Computed values

Crystal & Symmetry & Theory & Result \\
\hline
tetragonal Ca5Pd2Au & I4/mcm, #140 & DFT (r2SCAN) & width of the hyperbolic region 0.00 eV; mean ε2 over 800–2500 nm (interband only, no Drude term) 33 \\
rhombohedral CsGa7 & R-3m, #166 & DFT (r2SCAN) & 450 nm reflectance 63 %; 550 nm reflectance 61 %; 633 nm reflectance 59 %; 650 nm reflectance 59 % \\
hexagonal Zr6NiGe2 & P-62m, #189 & DFT (r2SCAN) & Zr–Ni nearest-neighbor distance 2.61 angstrom; Zr–Ge nearest-neighbor distance 2.88 angstrom \\
orthorhombic Ti2CrSi6 & C222, #21 & DFT (r2SCAN) & G-modulus 140 GPa; elastic modulus (E) 328 GPa; Poisson's ratio (μ) 0.17; theoretical density 4.43 g/cc; bulk modulus (K) 166 GPa; elastic anisotropy (universal index) 0.14 \\
hexagonal Y3Mg3PdZn2 & P-62m, #189 & DFT (r2SCAN) & free-carrier plasma energy without interband screening 3.60 eV; smallest principal value of unscreened ħω_p 3.03 eV; lowest plasmon frequency 11.51 eV; plasmonic FOM (−Re ε/Im ε) at 633 nm 0.59; percentage of solar radiation absorbed by an opaque slab 37 %; luminous transmittance T_lum for a 10 nm thin film 35 % \\
tetragonal La2CoAgN & P4/mmm, #123 & DFT (r2SCAN) & ε2 at 0.5 eV excluding the intraband (Drude) term 33; ε2 at 0.75 eV excluding the intraband (Drude) term 28; ε2 at 1 eV excluding the intraband (Drude) term 29; ε2 at 1.25 eV excluding the intraband (Drude) term 26; ε2 at 1.5 eV excluding the intraband (Drude) term 18; ε2 at 2 eV excluding the intraband (Drude) term 16 \\
Hf4ZrRu5 & P4/mmm & DFT (r2SCAN) & 450 nm reflectance 46 %; 550 nm reflectance 50 %; 633 nm reflectance 53 %; 650 nm reflectance 53 % \\
orthorhombic Nb2NiRh3 & Cmmm, #65 & DFT (r2SCAN) & absorption cross section per unit volume of a small sphere in water from 400 to 700 nm 7.3 μm²/μm³; absorption cross section per unit volume of a small sphere in water from 700 to 1350 nm 2.7 μm²/μm³ \\